Simulation summary

YInN2 [P4/mmm, No. 123]
functional: DFT-PBEsol
cell volume per atom: 14 A^3/atom